1. PtAg3 [I4/mmm], (100) surface, 4.0 Å film: WC calculated band gap 0.00 eV
2. MgZr2Mo [P4/mmm]: DFT (PBEsol) calculated band gap 0.00 eV